Calculated properties

According to DFT (r2SCAN), monoclinic Ge4Rh2Sc3 (C2/m, No. 12) has a V_zz at the Rh nucleus of 4.73 ×10²¹ V/m² and an EFG asymmetry parameter η at the Rh site of 0.80.